{"compound": "amorphous InGaZnO4 of low density (5.53 g/cm³)", "system": "O atom (bonded to 2 Ga and 2 Zn at 1.88 to 2.26 Å), defect-free, quenched sample 8", "method": "HSE06 on r2SCAN geometries", "remark": "such values missed their lab check; a learned potential made the glass; the sign means little, as η is near 1", "¹⁷O C_Q [MHz]": -2.73}